Simulation summary

formula & space group & method & result \\
\hline
ScTl3F6 & #225 & DFT-r2SCAN & mean Bader charge on thallium atoms 0.89 e; mean Bader charge on scandium atoms 2.22 e; mean Bader charge on fluorine atoms -0.82 e \\
TiFe3C & Pm-3m & DFT-r2SCAN & mean Bader charge on titanium atoms 1.34 e; mean Bader charge on iron atoms 0.04 e; mean Bader charge on carbon atoms -1.48 e \\